Compound & Space group & Method & Remark & Magnetic moment [Bohr magnetons per atom] & experimental value \\
\hline
YMgCo₂Ni₂ & Imm2, #44 & r2SCAN & - & 0.57 & - \\
BaSn(AsO₄)₂ & C2/m, #12 & r2SCAN & - & 0.00 & - \\
orthorhombic Mn₂B & - & r2SCAN & - & 0.00 & - \\
L12 MnPt₃ & Pm3̄m, #221 & r2SCAN & - & 1.14 & saturation moment per atom 1.03 μB (Cu3Au type, 77 K) \\
Ca₆Bi₃O₂ & I4/mmm, #139 & r2SCAN+rVV10 & - & 0.00 & - \\
Ag2GaAlO4 & P2/c & r2SCAN & - & 0.00 & - \\
BaSb2F12 & P-1 & HSE06+D3 & - & 0.00 & - \\
skutterudite RuSb₃ & - & r2SCAN & the magnetic order is undecided & 0.04 & - \\
BiGaSe₃ & Ama2, #40 & rev-vdW-DF2 & - & 0.00 & - \\
Hf₂Ga₃C₄ & P6₃/mmc, #194 & r2SCAN & - & 0.00 & - \\
RbNa2SbSe4 & I-42m & HSEsol & - & 0.00 & - \\
scheelite-type PbWO₄ & I4₁/a, #88 & r2SCAN+rVV10 & - & 0.00 & - \\
La4InSb2 & I-42d & r2SCAN+rVV10 & the magnetic order is undecided & 0.09 & - \\
Mg₄Cd₁₁ZnTe₁₆ & I4̄2m, #121 & HSEsol & - & 0.00 & - \\
KGaSi2O6 & I41/a & r2SCAN+rVV10 & - & 0.00 & - \\
Y₂GaTe & Cmcm, #63 & r2SCAN & - & 0.05 & - \\
Zn₂O(SO₄) & C2/m, #12 & r2SCAN+rVV10 & - & 0.00 & - \\
Mg₂₄Zn₄Ni₃SnO₃₂ & I4/mmm, #139 & r2SCAN+U & the magnetic order is undecided & 0.00 & - \\
Cd₃(AsO₄)(BO₃) & Pna2₁, #33 & r2SCAN & - & 0.00 & - \\
La₃Pt₄Zn₇ & Immm, #71 & r2SCAN & - & 0.00 & - \\
InAsTe3 & P21/c & r2SCAN & - & 0.00 & - \\
Fe₁₄AlGe & Cmmm, #65 & r2SCAN & - & 2.24 & - \\
double perovskite Ba₂InNbO₆ & - & r2SCAN+rVV10 & - & 0.00 & - \\
Zn4Te3Se & P-43m & HSE06+D3 & - & 0.00 & - \\